Mg-Pd-Sn compound Mg4Pd15Sn (space group P4/mmm), 119Sn Mössbauer effect by r²SCAN => Sn isomer shift relative to CaSnO3 or SnO2 1.68 mm/s, QS(Sn) 0.06 mm/s, principal EFG component Vzz at the Sn site -0.73 ×10²¹ V/m², EFG asymmetry parameter η at the Sn site 0.00
ordered Sc2Te0.5Se0.5 (space group P21/m) by HSE06 => max. abs. magnetic moment per Sc atom (within atomic spheres) 0.37 μ_B